Computed values

Hf3Ga4 in Cmcm by r²SCAN -> mean Bader atomic volume of hafnium 16.1 Å3, mean Bader atomic volume of gallium 19.2 Å3
CsRhIrSb2 in I-4m2 by r²SCAN+rVV10 -> mean Bader atomic volume of cesium 35.2 Å3, mean Bader atomic volume of rhodium 19.8 Å3, mean Bader atomic volume of iridium 23.4 Å3, mean Bader atomic volume of antimony 29.0 Å3
Ba2MgB2S6 in R-3m by r²SCAN -> mean Bader atomic volume of barium 27.3 Å3, mean Bader atomic volume of magnesium 5.8 Å3, mean Bader atomic volume of boron 4.3 Å3, mean Bader atomic volume of sulfur 29.9 Å3
DyFeGe2O7 in C2/m by r²SCAN+U -> mean Bader atomic volume of dysprosium 13.9 Å3, mean Bader atomic volume of iron 8.0 Å3, mean Bader atomic volume of germanium 7.5 Å3, mean Bader atomic volume of oxygen 14.1 Å3
Ti3NbPd12 in P4/mmm by r²SCAN -> mean Bader atomic volume of titanium 9.7 Å3, mean Bader atomic volume of niobium 12.8 Å3, mean Bader atomic volume of palladium 16.4 Å3
NbRhZn in Imm2 by r²SCAN -> mean Bader atomic volume of niobium 14.1 Å3, mean Bader atomic volume of rhodium 17.9 Å3, mean Bader atomic volume of zinc 13.0 Å3
Sr2MgAg16 in R3m by r²SCAN -> mean Bader atomic volume of strontium 20.0 Å3, mean Bader atomic volume of magnesium 7.7 Å3, mean Bader atomic volume of silver 20.9 Å3
CaYZn3 in Cmcm by r²SCAN -> mean Bader atomic volume of calcium 16.6 Å3, mean Bader atomic volume of yttrium 16.9 Å3, mean Bader atomic volume of zinc 25.9 Å3
C12H15Cl2CoN4O in P-1 by r²SCAN+rVV10 -> mean Bader atomic volume of cobalt 7.7 Å3, mean Bader atomic volume of carbon 10.3 Å3, mean Bader atomic volume of oxygen 20.2 Å3, mean Bader atomic volume of nitrogen 11.5 Å3, mean Bader atomic volume of hydrogen 5.1 Å3, mean Bader atomic volume of chlorine 32.4 Å3
FeRh4ZnAl2 in P4/mmm by r²SCAN -> mean Bader atomic volume of iron 9.9 Å3, mean Bader atomic volume of rhodium 18.8 Å3, mean Bader atomic volume of zinc 10.3 Å3, mean Bader atomic volume of aluminum 5.4 Å3
Cu2Al in Cmcm by r²SCAN -> mean Bader atomic volume of copper 14.8 Å3, mean Bader atomic volume of aluminum 7.5 Å3
Ca6Cr2N6H in R-3 by r²SCAN -> mean Bader atomic volume of calcium 12.6 Å3, mean Bader atomic volume of chromium 10.4 Å3, mean Bader atomic volume of nitrogen 17.1 Å3, mean Bader atomic volume of hydrogen 14.3 Å3